Ge(111):H with a single H on every topmost Ge atom, surface Ge atom (bonded to 3 Ge, and to Mo of the adsorbate; level with the adsorbate-free surface's top heavy atom) beside the adsorbed product of the step Ge-H* + MoO2Cl2 → Ge-MoO2Cl* + HCl, adsorbate coverage of 0.80 per nm² by r²SCAN ΔSCF on r²SCAN+rVV10 geometries (remark: its lab check passed, but had no case like this; a 3p hole stands in for the 3d one; the product may have lower forms) => core-level Ge 3d5/2 binding energy (from the vacuum level of the adsorbate-free surface, calibrated to one measured line) 33.75 eV, core-level Ge 3d5/2 binding-energy shift (relative to the substrate's own line) -0.01 eV, initial-state part of the Ge 3d5/2 shift (relative to the substrate's own line) -0.06 eV, final-state (screening) part of the Ge 3d5/2 shift (relative to the substrate's own line) 0.05 eV